Ga2 In1 N3 [I$\bar{4}$m2] by HSE06@PBE -> calculated band gap 1.79 eV
Ga1 In1 O3 [R$\bar{3}$], +2% biaxial strain in the (0001) plane, other dimensions held by PBE -> calculated band gap 1.14 eV; vs measured: unstrained Ga1 In1 O3 (β-Ga2O3 type, C2/m): band gap 3.3 eV (approximate)